* tetragonal NdOCl (neodymium oxychloride) (space group P4/nmm, tetragonal): r2SCAN+rVV10 energy of formation -3.48 eV/atom; vs measured: formation enthalpy = -241.7 kcal/mol (298 K)
* rhombohedral AlSi$_4$C$_4$N (space group R3m, rhombohedral): r²SCAN shear modulus 181 GPa, Young's modulus 427 GPa